Within r²SCAN+rVV10, Pb₂TeO₅ (C2/c) is found to have a B_0 of 88 GPa.